Computed values

formula	space group	system	method	dNN(Y–Se) at q = +1 [angstrom]	off-centre displacement of the Y atom at charge +1 [angstrom]
MgZn3Se4	P-43m	Y on Zn's site, an ordered alloy	DD-RSH-CAM	2.69	0.01